Crystal, Space group, System, Theory, Remark, Result
4H-SiC, P6_3mc, "vacancy–magnesium defect pair (Vac_Si–Mg_Si), 4H polytype, charge +1, spin 3/2, on the quasi-cubic site of Si and the quasi-cubic site of Si, about C1 symmetry, nucleus: C with 3 Si at 1.84 to 1.86 Å, with the most spin, mean of 2 alike", r²SCAN on HSE06 geometries, a state with opposed spins is lower; the ground state is unsure, net unpaired spin inside the atomic Voronoi polyhedron 0.739 electrons
"calcium-doped HfO2, monoclinic P21/c polymorph, 3.12% cation-site substitution, 1.56% of O sites vacant as compensation", -, "stress-free, one quasi-random Hf31CaO63 cell", LDA, not checked against measurements, shortest edge length of the pseudo-cubic unit cell 5.060 angstrom; middle pseudocubic lattice parameter 5.145 angstrom; longest pseudocubic axis 5.228 angstrom
zinc-blende AlAs, F-43m, "interstitial hydrogen atom, in its lowest form at each charge", HSE06, it may have changed its form; not checked against measurements, "E_f(ε) − E_f(0) for charge state q = +1 with E_F at the VBM, biaxial strain ε = -2% in the (001) plane, most favorable orientation 162 meV"
exit-channel complex of the gas-phase GeCl4 + Zn(C2H5)2 → GeCl3CH2CH3 + Zn(C2H5)Cl ligand exchange, -, singlet, ωB97X-D3(BJ), -, separation of the zinc and chlorine atoms between which the reaction forms a bond 2.15 angstrom; Mayer bond order for the zinc–chlorine bond established in the course of the reaction 0.93
the reaction Al(CH3)3* + CuI* → Al(CH3)3I* + Cu* on Al-terminated θ-CuAl2(001), -, -, r²SCAN+rVV10//rev-vdW-DF2, "the same calculation in rev-vdW-DF2 missed its lab check; only an estimate, as no saddle converged; further bonds break past the saddle", E_a relative to separately adsorbed reactants 0.84 eV
amorphous In-Ga-O with In:Ga = 3:1, -, "In atom (with a share of the trapped electrons; neighbours O at 2.15, 2.18, 2.21 and 2.29 Å; nearest metal In at 3.12 Å; 3.82 Å from the defect) at interstitial H (charge -1; as a hydroxyl; nearest metals In at 2.6 Å, In at 2.6 Å, In at 3.2 Å, Ga at 3.2 Å and In at 3.3 Å)", HSE06 on r²SCAN geometries, "such values missed their lab check, which had only other elements; a learned potential made the glass; it may ionize in a larger cell; metals trap two of the electrons, and in HSE06 such forms are almost never as stable as charge +1", ¹¹⁵In nuclear quadrupole coupling constant (C_Q) 163 MHz; asymmetry η_Q of the quadrupole coupling tensor 0.68
"WOF4 + HCl → W(OH)ClF4 (addition, gas phase)", -, -, ωB97X-D3(BJ), -, H–Cl distance in the product (broken bond) 3.21 angstrom; Mayer bond order between the formerly bonded H and Cl atoms in the product 0.00; W–Cl internuclear separation for the product's new bond 2.29 angstrom; MBO of the newly formed W–Cl bond in the product 1.12; H–O internuclear separation for the product's new bond 0.96 angstrom; MBO of the newly formed H–O bond in the product 0.92
free pair of neutral calcium and vanadium atoms, -, lowest electronic state found, scalar-relativistic r²SCAN, -, E_HOMO at R = 1.8 Å -3.54 eV; E_HOMO at R = 2 Å -3.40 eV; E_HOMO at R = 2.2 Å -3.11 eV; E_HOMO at R = 2.4 Å -2.84 eV